Calculated properties

BaAgSi (Immm); r2SCAN meta-GGA; daylight transmission at 10 nm thickness: 42 %
Sr₃Pt₂Si₂ (Immm); r2SCAN meta-GGA; daylight transmission at 10 nm thickness: 36 %
As₃P (Cmcm); r2SCAN meta-GGA; daylight transmission at 10 nm thickness: 17 %
AgCuSn2S4 (Fmm2); r2SCAN meta-GGA; daylight transmission at 10 nm thickness: 59 %
Ba₂PdGa₃ (Fmmm); r2SCAN meta-GGA; daylight transmission at 10 nm thickness: 43 %
AcThTe₆ (Amm2); r²SCAN+rVV10; daylight transmission at 10 nm thickness: 53 %
Ca₃Pt₂Zn₂P₄ (P3̄m1); r2SCAN meta-GGA; daylight transmission at 10 nm thickness: 58 %
Ag2SbTe (Amm2); r2SCAN meta-GGA; daylight transmission at 10 nm thickness: 40 %
Ca₂Au₂Pb (P4/mbm); r2SCAN meta-GGA; daylight transmission at 10 nm thickness: 39 %
LaGe₃ (Cmcm); r2SCAN meta-GGA; daylight transmission at 10 nm thickness: 27 %
Ca₂BiS (R3̄m); r²SCAN+rVV10; daylight transmission at 10 nm thickness: 68 %
BaAg6Bi2 (P4/mmm); r²SCAN+rVV10; daylight transmission at 10 nm thickness: 35 %
Sr3Pd2Au2Ge4 (Immm); r2SCAN meta-GGA; daylight transmission at 10 nm thickness: 36 %
Y4C2BiSb (P-6m2); r2SCAN meta-GGA; daylight transmission at 10 nm thickness: 32 %
SrPdP (P6₃/mmc); r2SCAN meta-GGA; daylight transmission at 10 nm thickness: 42 %
CaAu₂Ge₂ (I4/mmm); r2SCAN meta-GGA; daylight transmission at 10 nm thickness: 41 %
LaPd₂B₂C (I4/mmm); r2SCAN meta-GGA; daylight transmission at 10 nm thickness: 39 %
SrCuAs₂ (I4/mmm); r2SCAN meta-GGA; daylight transmission at 10 nm thickness: 58 %
SrCaIr2N2 (P-4m2); r2SCAN meta-GGA; daylight transmission at 10 nm thickness: 48 %
CaTa₄Se₈ (R3̄m); r2SCAN meta-GGA; daylight transmission at 10 nm thickness: 70 %
Ca₃Ir₂B (C2/c); r2SCAN meta-GGA; daylight transmission at 10 nm thickness: 40 %
Ca₂InN (R3̄m); r2SCAN meta-GGA; daylight transmission at 10 nm thickness: 52 %
SrPdPt₂Si₂ (P3̄m1); r2SCAN meta-GGA; daylight transmission at 10 nm thickness: 34 %
Y2NS (P63/mmc); r2SCAN meta-GGA; daylight transmission at 10 nm thickness: 55 %